Simulation summary

Compound; Case; Functional; Remark; ¹⁷O C_Q [MHz]
a-InGaZnO (In:Ga:Zn = 1:3:6); "O atom (bonded to 1 In, 1 Ga and 1 Zn; to 1 In, 1 Ga and 2 Zn without the defect; 1.75 Å from the defect) at interstitial H (charge -1; as a hydroxyl; nearest metals Zn at 2.6 Å, Zn at 2.6 Å, Zn at 2.6 Å, Ga at 2.6 Å and Zn at 2.8 Å)"; LAK on r2SCAN geometries; "such values missed their lab check; a learned potential made the glass; it may ionize in a larger cell; metals trap two of the electrons, and in HSE06 such forms are almost never as stable as charge +1; includes a lasting rearrangement of the glass; the sign means little, as η is near 1"; -1.67